First-principles data

DFT-HSE06 predicts that a freestanding sheet of SnSe₂ (fixed SnS₂ cell) has a VBM depth below vacuum of 6.12 eV.

rSCAN predicts that a freestanding sheet of MoSeTe (uniaxial strain of -0.75% in the sheet plane, transverse to the shortest primitive vector) (remark: doubtful) has a VBM depth below vacuum of 5.78 eV.

DFT (LDA) predicts that a freestanding sheet of Hf₃Se₅Te (uniaxial strain εxx = +0.8%, x ∥ shortest lattice vector) has a VBM depth below vacuum of 5.54 eV.

DFT-PBE gives a sheet of CdSnO2 (remark: doubtful) a VBM depth below vacuum of 3.69 eV.

HSEsol predicts that a freestanding sheet of ScSbSe₂Te (remark: doubtful) has a VBM depth below vacuum of 5.05 eV.

HSEsol predicts that a freestanding sheet of HfSe₂ (fixed HfS₂ cell) has a VBM depth below vacuum of 5.79 eV.

DFT-PBEsol gives a freestanding sheet of CdSnSe₂ (remark: doubtful) a VBM depth below vacuum of 5.46 eV.

PBE+D3(BJ) predicts that a freestanding sheet of Bi₂S₃ (fixed Bi₂Se₃ cell) has a VBM depth below vacuum of 6.50 eV.